When LiLuS₂ [R3̄m] is calculated with HSE06, the volume is 19.5 Å³ per atom.
We ran SevenNet-l3i5 (machine-learned potential) on Ag12CuAu [Cmmm] (-1% uniaxial strain along [100]) and found that its energy relative to the unstrained cell is 0.230 meV/atom and its uniaxial stress, positive in tension is -0.407 GPa.